Simulation summary

We ran PBE0-D3(BJ)//ωB97X-D3(BJ) on the gas-phase ion-pair formation e⁻ + NbO2(OH) → NbO(OH)⁺ + O⁻ + e⁻ (remark: not checked against measurements) and found that its thermochemical threshold E_th(0 K) is 12.56 eV.
We ran ωB97M-V//ωB97X-D3(BJ) on the gas-phase dissociative ionization e⁻ + Bi(NMe2)2 → Bi(NMe2)⁺ + NMe2 + 2 e⁻ (remark: not checked against measurements) and found that its thermochemical threshold E_th(0 K) is 8.32 eV.